formula & symmetry & system & method & remark & result & experimental value \\
\hline
Sc3VO6 & R-3, No. 148 & - & B1WC & - & computed energy of the lowest unoccupied state relative to the highest occupied state 2.235 eV; maximum local spin moment 1.808 μ_B & - \\
Ba5As2(001) & C2/c, No. 15 & film 12.9 angstroms in thickness & hybrid DFT (HSE06) & - & computed band gap 0.00 eV & - \\
InAl4P4As & Imm2 & neutral In-on-Al antisite (site 3 of 4), 30-atom cell & DFT (r2SCAN) & - & mean radial displacement of the defect's first coordination shell (positive outward) 0.141 Å; largest displacement of a host atom 0.144 Å & - \\
RuBi2 & Pnnm, No. 58 & - & HISS & - & atomic volume 23.2 Å3/atom & - \\
LaAlO3 & I4/mcm, No. 140 & Ba-for-La substitution, Ba doping level: 25% & hybrid DFT (HSE06) & - & computed width of the largest electronic gap close to EF 5.165 eV; computed energy of the lowest unoccupied state relative to the highest occupied state 0.000 eV & undoped LaAlO3 (phase not stated): band gap 5.8 eV \\
BiRu2AlO6 & R3, No. 146 & - & AM05 & doubtful: the smearing may have much effect on the result & average DOS within approximately ±0.4 eV of the Fermi level 0.655 states/eV per atom; spin polarisation of the electronic states near the Fermi level -21.86 %; maximum local spin moment 0.563 μ_B & - \\
ZrIrP & Pnma, No. 62 & Te-for-P substitution, 1 in every 8 substituted & hybrid DFT (HSE06) & - & ΔE_sub 2.89 eV & - \\
Pt3Ag(11-20) & R-3m, No. 166 & film 5.5 angstroms in thickness & DFT (PBEsol) & - & E_vac − EF 5.21 eV & - \\
Au8Al(100) & C2/m, No. 12 & film 13.2 angstroms in thickness & DFT (r2SCAN) & - & E_vac − EF 4.87 eV & - \\
Ca2MoO5 & I4mm, No. 107 & - & hybrid DFT (HSE06) & - & computed band gap 4.68 eV & - \\
Pb2SeTe & R3m, No. 160 & P-for-Se substitution, 1 in every 7 substituted & SCAN & doubtful: it includes the strain energy of another functional's geometry & ΔE_sub 2.00 eV & - \\
InAlSeS & Pnma, No. 62 & - & r²SCAN+rVV10 & - & theoretical density 4.179 g cm⁻³; average nearest-neighbor distance 2.469 Å; a 8.028 Å; b 3.749 Å; lattice parameter c 13.35 Å; mean nearest-neighbor distance dNN(S) 2.315 Å & - \\
NiCu5Al6(010) & Cmmm, No. 65 & film 12.3 angstroms in thickness & r²SCAN+rVV10 & - & average DOS within approximately ±0.2 eV of the Fermi level 0.218 states/eV per atom & - \\
W4C3(11-20) & R-3m, No. 166 & film 7.5 angstroms in thickness & hybrid DFT (HSE06) & - & E_vac − EF 4.53 eV & - \\
Mg3Zn4O7 & Imm2, No. 44 & F-for-O substitution (site 4 of 4), 1 in every 14 substituted & DFT (PBEsol) & - & computed width of the largest electronic gap close to EF 1.353 eV; computed energy of the lowest unoccupied state relative to the highest occupied state 0.000 eV & - \\
Ir2Co2NiAl5 & - & (110) slab, film thickness ca. 8 Å, Miller indices {101} referred to the underlying tetragonal lattice & vdW-DF3-opt2 & - & E_vac − EF 4.66 eV & - \\
W3MoS4Te4 & - & I substituting for S (site 2 of 2) in a sheet, 1 in 12 & r²SCAN+D3(BJ) & doubtful & E_vac − EF 4.05 eV & - \\
La2Rh3GaSi4 & P-4m2, No. 115 & - & hybrid DFT (HSE06) & - & average DOS within approximately ±0.4 eV of the Fermi level 0.427 states/eV per atom & - \\
Au6AgSn8(0001) & R-3, No. 148 & film 12.5 angstroms in thickness & hybrid DFT (HSE06) & doubtful: it includes the strain energy of another functional's geometry & surface energy per unit area 0.29 J/m2 & - \\
PtTe & R-3m, No. 166 & Mo-for-Pt substitution, 1 in every 14 substituted & hybrid DFT (HSE06) & doubtful: it includes the strain energy of another functional's geometry & ΔE_sub 1.75 eV & - \\
ScZrTe(101) & P4/nmm, No. 129 & film 10.9 angstroms in thickness & DFT (PBEsol) & - & E_vac − EF 3.18 eV & - \\
SrMgAuAg & R3m, No. 160 & - & MS-PBEl & - & average DOS within approximately ±0.4 eV of the Fermi level 0.427 states/eV per atom & - \\
CdZnO2 & P-4m2, No. 115 & Hg-for-Zn substitution, 1 in every 8 substituted & hybrid DFT (HSE06) & doubtful: it includes the strain energy of another functional's geometry & ΔE_sub 2.90 eV & - \\
Mg5IrPd4(101) & P4/mmm, No. 123 & film 9.3 angstroms in thickness & PET-OMAD-S (machine-learned potential) & - & surface energy per unit area 1.68 J/m2 & - \\